According to r2SCAN+rVV10, C4H3N3O (Pna21) has an electron mass (along a) of 1.3 m_e, an electron mass (along c) of 31 m_e and an electron mass (along b) of 33 m_e.